Calculated properties

PBEsol on r2SCAN geometries run on Mo3Si (Pm-3n, cubic), point defect Ti_Si (remark: not checked against measurements) finished: Ti impurity formation energy, referenced to bulk Ti and bulk Si = 1.42 eV
harmonic transition-state theory on r2SCAN+rVV10//rev-vdW-DF2 run on *CH3CH2OH → *CH3CHOH + *H on Mo(110) predosed with iodine to 5.3 atoms nm⁻², lateral cell area: 1.12 nm² (remark: the same calculation in rev-vdW-DF2 missed its lab check on clean surfaces' barriers; the layer rearranges into a higher form than its reference, and a lower one may exist; the barrier may be too high, as the path starts above the reactants' lowest state) finished: log10 of the forward rate constant in s⁻¹ at 200 °C = 2.4, log10 of the forward rate constant in s⁻¹ at 300 °C = 4.1, log10 of the forward rate constant in s⁻¹ at 400 °C = 5.3, log10 of the site-normalized backward rate constant in s⁻¹ at unit coverages, 300 °C = 7.3
optB86b-vdW on r2SCAN geometries run on Ta2N (P-31m, trigonal), Be_i diffusion (remark: not checked against measurements) finished: migration barrier within the (001) plane = 2.22 eV, upper bound on the migration barrier for three-dimensional diffusion = 3.27 eV, highest saddle-point energy along the Be diffusion path relative to bulk Be = 4.40 eV
ωB97M-V//ωB97X-D3(BJ) run on reaction of gaseous Pt(CH3)2(cod) with SiH2Cl2 to give PtH(CH3)(cod) and SiHCl2CH3, cod: 1,5-cyclooctadiene finished: κ_Eck at 100 °C for the highest-lying TS = 1, κ_Eck at 200 °C for the highest-lying TS = 1, κ_Eck at 300 °C for the highest-lying TS = 1, κ_Eck at 400 °C for the highest-lying TS = 1
r²SCAN run on bixbyite Y2O3, O_i–Zr_Y complex, charge +1, C1 symmetry, local vibrational mode: the only one, mainly a stretch of O-O (remark: its lab check passed, but had no case like this) finished: harmonic frequency ω = 918 cm^-1, harmonic frequency ω with the defect oxygen atom labeled as ¹⁸O instead of ¹⁶O = 895 cm^-1, ω_harm (¹⁶O → ¹⁸O at an O 1.48 Å from the defect O) = 891 cm^-1
r2SCAN ΔSCF on r2SCAN+rVV10 geometries run on (101) surface of α-cristobalite SiO2 with a single-silanol density of 4.9 nm⁻², N atom (in C10H26MoN3O; bonded to H, C and Mo) of the adsorbed product of the step O-Mo(NtBu)2(NMe2)* + H2O → O-Mo(NtBu)(NHtBu)(NMe2)(OH)* (earlier: Mo(NtBu)2(NMe2)2 binds at O-H and loses NMe2 as HNMe2), surface coverage 0.61 nm⁻² (remark: not checked against measurements; the product may have lower forms) finished: core-level N 1s binding-energy shift (relative to N bonded to C and Mo in gaseous Mo(NtBu)2(NMe2)2) = 1.67 eV, initial-state part of the N 1s shift (relative to N bonded to C and Mo in gaseous Mo(NtBu)2(NMe2)2) = 1.72 eV, final-state (screening) part of the N 1s shift (relative to N bonded to C and Mo in gaseous Mo(NtBu)2(NMe2)2) = -0.05 eV
binary-encounter-Bethe (BEB) theory on Hartree-Fock orbitals with an ωB97M-V threshold run on gaseous Zr(NCO)(NMe2)3, name: tris(dimethylamido)(isocyanato)zirconium (remark: not checked against measurements) finished: electron-impact ionisation rate coefficient for Maxwellian electrons at kT = 2 eV = 1.2e-15 m³/s, electron-impact ionisation rate coefficient for Maxwellian electrons at kT = 3 eV = 7.5e-15 m³/s, electron-impact ionisation rate coefficient for Maxwellian electrons at kT = 5 eV = 4.2e-14 m³/s, electron-impact ionisation rate coefficient for Maxwellian electrons at kT = 10 eV = 2.1e-13 m³/s
r2SCAN with HSE06 band edges run on alpha-quartz germanium(IV) oxide, Gd on the Ge site (remark: the carriers may be the host's own; a charge may not be stable; a further charge may be stable; this method missed its lab check) finished: highest thermodynamically stable charge state = 3 e